Simulation summary

With GLLB-SC, we obtain for orthorhombic WMo3S8 (space group Pmm2) (on the lattice of WMo3Se8) a computed smallest direct gap of 1.343 eV.
With r²SCAN, we obtain for monoclinic Co3PtSiGe (space group Pm) (on the lattice of Co3NiSiGe) a net magnetic moment of 0.4 μB/atom.
Calculations on rhombohedral InGaO3 (space group R-3) (+2.4% biaxial strain in the (0001) plane) with GGA-PBEsol yield a strain normal to the (0001) plane of -2.042 %.
Calculations on Mg2SSe (space group R3m) with GGA-PBEsol yield a lowest optical phonon at the zone centre (negative if imaginary) of 41.69 cm⁻¹, a mean electronic relative permittivity of 4.465, a long-wavelength refractive index (mean over directions) of 2.113 and a birefringence (extraordinary less ordinary index) of 0.010.